When PbCd2SiPAs3 (P1) is calculated with hybrid DFT (HSE06), the calculated bandgap is 0.6 eV. We ran HISS on PdNi3 (Pm-3m) (using the Ni3Fe cell parameters) and found that its D(E) averaged from about 0.2 eV below to about 0.2 eV above EF is 0.267 states/eV per atom, its spin polarization near the Fermi level is -11.58 % and its largest single-site spin moment (m_max) is 0.947 Bohr magnetons. We ran DFT (PBEsol) on RhAl2Au3S6 (C2/m) and found that its bulk modulus B0 is 95 GPa. We ran hybrid DFT (HSE06) on Al4Cu3Ni (P4/mmm) (remark: without LO-TO splitting) and found that its highest Γ-point phonon frequency is 350 1/cm. When Zn3Be2S4Se (I-4m2) is calculated with evGW0@r2SCAN, the calculated smallest direct gap is 4.334 eV. When GaCa3N3 (P4/mmm) is calculated with DFT (PBEsol), the lowest zone-center optical phonon frequency (negative if imaginary) is 116.5 1/cm. We ran hybrid DFT (HSE06) on Pd2AgGa (P4/mmm) and found that its volume per atom is 15 Å³/atom. When K3HCl2 (P-3m1) (under uniaxial strain of -1.5% in the [11-20] direction) is calculated with M05, the calculated bandgap is 5.6 eV. We ran DD-RSH-CAM on GaScMgS4 (Imma) (using the MgScInS4 cell parameters) and found that its calculated smallest direct gap is 1.722 eV. When Hg4CdSeTe4 (R3m) is calculated with hybrid DFT (HSE06), the calculated bandgap is 0.0 eV. When Ga6Cu2YLa (Amm2) is calculated with DFT (PBEsol), the lowest zone-center optical phonon frequency (negative if imaginary) is 71.87 1/cm. When WMoY2O8 (C2) is calculated with OFR2 (remark: doubtful: it includes the strain energy of another functional's geometry), the mixing enthalpy with respect to C2/c YWO4 and C2/c YMoO4 is -15.22 meV per atom. We ran DFT-LDA on SiGe (Pmma) and found that its volume per atom is 21 Å³/atom. When AlCu (P6/mmm) is calculated with DFT (r2SCAN) (remark: without LO-TO splitting), the highest Γ-point phonon frequency is 357 1/cm. We ran r2SCAN+SOC on Mo2CaO5 (P2_1/m) (biaxially strained by +3% in the (100) plane, cell otherwise fixed) and found that its D(E) averaged from about 0.4 eV below to about 0.4 eV above EF is 0.434 states/eV per atom. When InAlPSb (P2221) (on the lattice of InAlAsSb) is calculated with hybrid DFT (HSE06) (remark: without LO-TO splitting), the highest Γ-point phonon frequency is 348 1/cm.